Calculated properties

crystal	space group	case	functional	result	expt.
MgSn2CoO4	Pm	-	DFT (PBEsol)	volume per atom 14.0 Å3/atom	-
21R-SiC	-	+0.8% biaxial strain parallel to (0001)	GFN1-xTB (tight binding)	calculated band gap 2.15 eV	unstrained SiC (21R, R3m): band gap = 2.86 eV (4.2 K, indirect, exciton gap (exciton binding energy not added))